Simulation summary

HSE06 predicts that the (10-10) facet of scandium carbide (Sc₂C) (P-3m1, no. 164) (11.4 Å slab) has a work function of 2.9 eV.

HSE06 gives Pt substituting for Mo in MoP (P3m1) (1 in 18) a near-Fermi-level density of states (DOS, window half-width ≈ 0.4 eV) of 0.277 states/eV per atom.

r2SCAN predicts that the Mg(Ni) defect in lanthanum nickel oxide (LaNiO₃) (Imma, no. 74) (1 out of 8) (remark: doubtful: two programs disagree under PBEsol) has a net μ_spin per cell of 6 μ_B.

HSE06 gives the (001) surface of IrPdSi2 (P21/m) (12.1 Å film) (remark: doubtful: it includes the strain energy of another functional's geometry) a surface energy of 2.1 J/m2.

LDA predicts that a 2D sheet of ordered Sb₂S₁.₅Se₁.₅ (Pmc2₁, no. 26) (1-layer slab) has an electron band mass of 0.21 mₑ.

HSE06 gives Pb substituting for Sn in a sheet of HfSnPtSe6 (1 in 4) an IP of 6.3 eV.

In experiments on Ta (Im-3m), the Poisson's ratio is 0.34 (bcc, 298 K), the longitudinal speed of sound is 4159 m/s (293 K), the transverse speed of sound is 2.03 km/s and the Debye temperature is 230 K (calorimetric, low temperature). vdW-DF3-opt2 gives bcc Ta an isotropic Poisson ratio (VRH) of 0.362, a longitudinal wave speed c_L in a polycrystal of 4.090 km s⁻¹, a transverse sound velocity v_t of the polycrystalline aggregate of 1.904 km s⁻¹ and an elastic-constant Debye temperature T_D of 243.9 K.

HSE06 predicts that Sb substituting for Bi in Bi2Si3O9 (P63/m) (1 in 4) has a length of lattice vector a of 6.882 Å, a lattice parameter c of 9.539 Å, an average distance from the dopant site to its 3 nearest neighbors of 2.007 Å and a volumetric strain based on volume per atom of -0.208 %.

r²SCAN+D3(BJ) predicts that the As(Se) defect in Bi₃SeS₃ (P2₁/m, no. 11) (1 out of 4) has a near-Fermi-level density of states (DOS, window half-width ≈ 0.4 eV) of 0.293 states/eV per atom.

SCAN+rVV10 gives the As(Te) defect (site 1 of 4) in HfTiSe₂Te₂ (P3m1, no. 156) (1 out of 12) a near-Fermi-level density of states (DOS, window half-width ≈ 0.4 eV) of 0.327 states/eV per atom.

PBEsol gives the (10-10) facet of lanthanum copper phosphide (La₂Cu₆P₃) (P-62m, no. 189) (18.5 Å slab) a calculated bandgap of 0.0 eV.

rev-vdW-DF2 predicts that Hf₃Zr₃GaBi₂ intermetallic (P-62m, no. 189) (remark: doubtful: it includes the strain energy of another functional's geometry) has an enthalpy of mixing ΔH_mix from the P-62m end members Hf₆GaBi₂ and Zr₆GaBi₂ of -49.75 meV per atom.

HSE06 predicts that a neutral Ga vacancy (next to 3 Ru and 6 Sc) in ScRuGa (P-62m) (27-atom cell, from the pure elements) (remark: doubtful: it includes the strain energy of another functional's geometry) has an energy of formation of 2.1 eV.

PBEsol+DMFT gives Y2Ni2O7 (Fd-3m) a largest long-lived d-shell local moment in the paramagnetic state of 0.000 μ_B and a largest unscreened (instantaneous) d-shell local moment of 1.210 μ_B.

r2SCAN gives the (110) surface of InGaNAs (Pmc21) (6.6 Å film) an average nearest-neighbour interatomic distance of 2.078 Å, a vertical distance between the film's topmost and bottommost nuclei of 5.550 Å and a minimum interatomic distance of 1.835 Å.

PBEsol predicts that Sc₉Bi₃CN₂ (P-3m1, no. 164) has a near-Fermi-level density of states (DOS, window half-width ≈ 0.4 eV) of 0.795 states/eV per atom, a G_VRH of 64.50 GPa, an isotropic Young's modulus in the Voigt–Reuss–Hill (VRH) scheme of 160.8 GPa, a maximum zone-centre vibrational frequency of the computational cell of 499.0 1/cm, an enthalpy of mixing ΔH_mix from the Pm-3m end members Sc₃BiN and Sc₃BiC of -1.424 meV per atom and an isotropic Poisson ratio (VRH) of 0.246.

rVV10 gives HBiSe2O6 (Cmc21) a length of lattice vector a of 5.780 Å, a lattice parameter b of 6.785 Å and a lattice parameter c of 17.46 Å.

PBEsol predicts that Ru₂Rh₃Pt₄ intermetallic (C2/m, no. 12) (remark: without LO-TO splitting) has a highest-frequency Γ mode without LO–TO splitting of 233 1/cm.

LDA predicts that the neutral V(S) defect in marcasite FeS₂ (Pnnm, no. 58) (24-atom host supercell, Fe-rich regime) has an energy of formation of 2.6 eV.

r2SCAN gives the (111) facet of L12 ScRh₃ (6.7 Å slab) a work function of 4.4 eV.

PBEsol+D3 predicts that SrO₄Cl₂ (Ccce, no. 68) (remark: doubtful) has a harmonic mean of the directional hole effective masses of 2.469 mₑ.

GAM predicts that the (100) facet of Ni₂AuZn intermetallic (Pmmn, no. 59) (8.5 Å slab) (remark: doubtful: the cells may differ in a second way, such as a distortion that only some of them made, so their differences needn't come from the stated change) has a near-Fermi-level density of states (DOS, window half-width ≈ 0.2 eV) of 0.977 states/eV per atom.

vdW-DF2 predicts that a (100)-oriented slab of MnCo₄Ni₄ intermetallic (thickness: approx. 11 Å, indexing: ordered cell, substitution: Pd for outermost Ni) has a work function of 5.0 eV.

HSE06 gives the (010) facet of vanadium tungsten molybdenum silicide (VWMo₂Si₈) (Cmm2, no. 35) (3.9 Å slab) a near-Fermi-level density of states (DOS, window half-width ≈ 0.2 eV) of 0.807 states/eV per atom.